Computed values

When the etch step (*O)2Si(OH)2 + H2O(g) → (*O)Si(OH)3 + *OH (H2O breaking the Si-O back bond, with a neighbouring group of the surface as the proton's relay) on α-quartz SiO2(0001) with a geminal silanol density of 9.7 nm⁻² (cell area 1.44 nm²) is calculated with r2SCAN+rVV10, the lower bound on the magnitude of the TS imaginary frequency is 571 cm-1.
When the reaction O-H* + SiH(NMe2)3 → O-SiH(NMe2)2* + HNMe2 (first ligand exchange) on Si(100)-(2×1):OH,H (1 OH + 1 H per dimer, all OH on one side of the row) (cell area 1.18 nm²) is calculated with r2SCAN+rVV10 (remark: so low a frequency is only rough), the lower bound on the magnitude of the TS imaginary frequency is 94 cm-1.
When the etch step (*Ge)(*GeH)(*Si)Si(OH) + HF(g) + HF(g) → (*GeH)(*Si)SiF(OH) + *GeH + HF(g) (HF breaking the Si-Ge back bond, with a second HF as the proton's relay) on Si0.5Ge0.5(100), with OH on each dimer's Si and H on its Ge, on alternate sides of the row (at the Si that starts bonded to O at 1.66, Si at 2.36, Ge at 2.39 and Ge at 2.47 Å, whose 2.39 Å bond breaks, 1.22 nm² cell) is calculated with r2SCAN+rVV10 (remark: one random arrangement of the alloy), the lower bound on the magnitude of the TS imaginary frequency is 843 cm-1.